When Ag$_6$ZnSi in Pmm2 (+2.25% biaxial strain in the (001) plane) is calculated with r²SCAN, the density of states within about 0.2 eV of the Fermi level is 0.238 states/eV per atom, the energy relative to the unstrained cell is 7.532 meV/atom and the mean in-plane stress, positive in tension is 3.071 GPa. When Hf$_3$ZrCN$_3$ in R3m (-1% uniaxial strain along [0001]) is calculated with r²SCAN, the density of states within about 0.2 eV of the Fermi level is 0.278 states/eV per atom. When In$_2$Al$_2$N$_3$Sb in P3m1 is calculated with rev-vdW-DF2, the density of states within about 0.2 eV of the Fermi level is 0.149 states/eV per atom. When NaAgHgO$_2$ in I4mm (at 7.5 GPa) is calculated with r²SCAN, the density of states within about 0.2 eV of the Fermi level is 0.107 states/eV per atom. When iridium (-0.75% biaxial strain in the (111) plane) is calculated with LAK, the density of states within about 0.2 eV of the Fermi level is 0.878 states/eV per atom, the mean Fermi velocity is 8.154 10⁵ m/s, the energy relative to the unstrained cell is 3.837 meV/atom and the mean in-plane stress, positive in tension is -5.670 GPa. We ran PBEsol on Pt$_3$Cd$_3$Ga$_2$ in Pmm2 and found that its density of states within about 0.2 eV of the Fermi level is 0.325 states/eV per atom. We ran revPBE on CoFe in Pm-3m (at 6 GPa) and found that its density of states within about 0.2 eV of the Fermi level is 0.681 states/eV per atom, its spin polarisation near the Fermi level is -59.29 % and its largest spin moment on one atom is 2.841 μB. Experiment gives CoFe (Pm-3m) at ambient pressure an ordered moment of 2.9 μB (for Fe, ordered alloy, neutron diffraction and magnetometer). When a two-dimensional structure of ZrSnSe$_4$ is calculated with LDA, the density of states within about 0.2 eV of the Fermi level is 0.202 states/eV per atom and the mean in-plane Young's modulus of the sheet is 48.12 N/m. When HfVTiN$_3$ in P3m1 (on the lattice of HfZrTiN3) is calculated with PBE, the density of states within about 0.2 eV of the Fermi level is 0.560 states/eV per atom. When SbTe$_4$ in P4/mcc is calculated with LDA+SOC (remark: doubtful), the density of states within about 0.2 eV of the Fermi level is 0.370 states/eV per atom. We ran LAK on W$_2$MoN$_3$ in P-6m2 (-3% uniaxial strain along [1-100], other dimensions held) and found that its density of states within about 0.2 eV of the Fermi level is 0.514 states/eV per atom. We ran LDA on CdSnS$_2$ in P4mm (at 1 GPa) and found that its density of states within about 0.2 eV of the Fermi level is 0.208 states/eV per atom and its mean Fermi velocity is 4.033 10⁵ m/s. We ran r²SCAN on TiNbO$_4$ in I-4m2 and found that its density of states within about 0.2 eV of the Fermi level is 0.435 states/eV per atom, its spin polarisation near the Fermi level is 79.76 % and its largest spin moment on one atom is 0.513 μB. We ran PW91 on ZrMoCN in R3m and found that its density of states within about 0.2 eV of the Fermi level is 0.387 states/eV per atom and its mean Fermi velocity is 4.799 10⁵ m/s. When SrTaNb$_2$C$_6$ in Cm is calculated with PBE, the density of states within about 0.2 eV of the Fermi level is 0.388 states/eV per atom. We ran PBE+SOC on Ge$_2$SbGaTe$_5$ in P3m1 and found that its density of states within about 0.2 eV of the Fermi level is 0.295 states/eV per atom. When IrWO$_5$ in Amm2 is calculated with r²SCAN, the density of states within about 0.2 eV of the Fermi level is 0.229 states/eV per atom. When FePtPdNi in Pmmm is calculated with LDA, the density of states within about 0.2 eV of the Fermi level is 0.927 states/eV per atom, the mean Fermi velocity is 3.012 10⁵ m/s, the spin polarisation near the Fermi level is -54.91 % and the largest spin moment on one atom is 3.120 μB. We ran LDA on CoCu$_2$Al$_6$ in I4/mmm (at 3 GPa) and found that its density of states within about 0.2 eV of the Fermi level is 0.399 states/eV per atom. We ran PBE on a two-dimensional structure of HfZrNbSe$_6$ (-0.75% biaxial strain in its plane) (remark: doubtful) and found that its density of states within about 0.2 eV of the Fermi level is 0.483 states/eV per atom. When ζ′-Au$_5$Sn (+0.8% biaxial strain in the (10-10) plane) is calculated with LDA, the density of states within about 0.2 eV of the Fermi level is 0.260 states/eV per atom and the mean in-plane stress, positive in tension is 1.460 GPa. We ran WC on ZrMoN$_2$ in P-6m2 and found that its density of states within about 0.2 eV of the Fermi level is 0.260 states/eV per atom and its mean Fermi velocity is 2.239 10⁵ m/s. When a two-dimensional structure of TaSnS$_4$ (+0.75% uniaxial strain in its plane, at right angles to a shortest lattice vector) is calculated with PBEsol, the density of states within about 0.2 eV of the Fermi level is 0.417 states/eV per atom, the energy relative to the unstrained cell is 0.420 meV/atom and the uniaxial stress, positive in tension is 0.519 N/m. We ran PBE on TiNbAlC in P-3m1 (+3.6% uniaxial strain along [0001]) and found that its density of states within about 0.2 eV of the Fermi level is 0.309 states/eV per atom, its energy relative to the unstrained cell is 13.54 meV/atom and its uniaxial stress, positive in tension is 8.430 GPa.